Formula	Space group	System	Method	Remark	Result
CuPt2Ti	P4/mmm	Li dopant on a Cu site (Li(Cu)), substituted fraction x = 1/8	r2SCAN	-	density of states within about 0.4 eV of the Fermi level 0.418 states/eV per atom
Pd3Sb2	Ibam	neutral interstitial Pd (Pd(i)), 30 atoms/cell	HSE06	-	density of states within about 0.4 eV of the Fermi level 0.321 states/eV per atom
Sc4Pd4SnPb	P4/m	-	LAK	-	density of states within about 0.4 eV of the Fermi level 0.466 states/eV per atom
Ga2PdY2	C2/m	Zn dopant on a Ga site (Zn(Ga)) (4-fold site), 8.33% Zn doping	r2SCAN	-	density of states within about 0.4 eV of the Fermi level 0.648 states/eV per atom
Mo5N8V3	P2/m	-	HSE03	-	density of states within about 0.4 eV of the Fermi level 0.314 states/eV per atom
Ta2Ru5Rh	Amm2	-	PBEsol	-	density of states within about 0.4 eV of the Fermi level 1.071 states/eV per atom; energy of mixing from TaRh3 and TaRu3 in the P63/mmc structure -1.142 meV/atom
As5BGa2In2	R3m	-	HSE06	-	density of states within about 0.4 eV of the Fermi level 0.035 states/eV per atom
TiFeP	P-62m	-	PBEsol	-	density of states within about 0.4 eV of the Fermi level 0.750 states/eV per atom
IrV7	I4/mmm	Mo dopant on a vanadium site (Mo(V)) (site 2 of 3), substituted fraction x = 1/28	r2SCAN	-	density of states within about 0.4 eV of the Fermi level 0.908 states/eV per atom
MoNb5Sn2	P-4m2	-	HSE06	-	density of states within about 0.4 eV of the Fermi level 0.801 states/eV per atom
Ge3Ti5Zr	Amm2	-	PBEsol	-	density of states within about 0.4 eV of the Fermi level 0.753 states/eV per atom; energy of mixing from Zr2Ge and Ti2Ge in the P-62m structure 64.11 meV/atom
ZrTiPd2Cu2Al2	P-4m2	W substituting for Ti, 1 in 4	r2SCAN	-	density of states within about 0.4 eV of the Fermi level 0.338 states/eV per atom
MoN3W2	P1	neutral Mo vacancy defect (Vac(Mo)), 36 atoms/cell	r2SCAN+SOC	-	density of states within about 0.4 eV of the Fermi level 0.447 states/eV per atom
ZrTi2Te6	P-31m	-	rev-vdW-DF2	-	density of states within about 0.4 eV of the Fermi level 0.514 states/eV per atom; shear modulus (Hill average) 21.66 GPa; Young's modulus (Hill average) 53.52 GPa; elastic constant C11 75.99 GPa; elastic constant C12 20.88 GPa; elastic constant C13 17.04 GPa
CCrMo2N2	P-6m2	P dopant on a N site (P(N)), substituted fraction x = 1/8	optB88-vdW	doubtful	density of states within about 0.4 eV of the Fermi level 0.491 states/eV per atom; spin polarisation near the Fermi level -3.15 %; net spin moment of the cell 0.482 μB; largest spin moment on one atom 2.108 μB
BaPt2Sb2	C2/m	neutral Sb vacancy defect (Vac(Sb)) (4-fold site), 40 atoms/cell	rev-vdW-DF2	-	density of states within about 0.4 eV of the Fermi level 0.486 states/eV per atom
D03 AlCu3	-	Sb dopant on an Al site (Sb(Al)), substituted fraction x = 1/8	PBEsol	-	density of states within about 0.4 eV of the Fermi level 0.272 states/eV per atom
hexagonal Laves phase Be2W	-	neutral H at an interstitial site (H(i)), 36 atoms/cell	SOGGA	-	density of states within about 0.4 eV of the Fermi level 0.216 states/eV per atom
CoCu3Ni2	Pm	-	PBEsol	-	density of states within about 0.4 eV of the Fermi level 0.960 states/eV per atom; spin polarisation near the Fermi level -51.94 %; largest spin moment on one atom 1.594 μB
B4UW	Cmmm	Sr dopant on a U site (Sr(U)), substituted fraction x = 1/4	r2SCAN-L	-	density of states within about 0.4 eV of the Fermi level 0.476 states/eV per atom; spin polarisation near the Fermi level 32.97 %; largest spin moment on one atom 1.750 μB
SrCa2LaRu	P4/mmm	neutral La vacancy, 30-atom cell	MGGAC	-	density of states within about 0.4 eV of the Fermi level 0.845 states/eV per atom
Ba2CdMg	P4/mmm	-	PBEsol	-	density of states within about 0.4 eV of the Fermi level 0.885 states/eV per atom; shear modulus (Hill average) 11.85 GPa; Young's modulus (Hill average) 29.78 GPa; highest zone-centre vibration of the computed cell 164.4 cm⁻¹; energy of mixing from BaMg and BaCd in the Pmma structure 6.006 meV/atom; Poisson's ratio (Hill average) 0.256
C5Sc8	C2/m	neutral Sc vacancy defect (Vac(Sc)) (site 3 of 3), 26 atoms/cell	HSE06	-	density of states within about 0.4 eV of the Fermi level 0.226 states/eV per atom
Au4Ti	I4/m	-	r2SCAN+SOC	-	density of states within about 0.4 eV of the Fermi level 0.689 states/eV per atom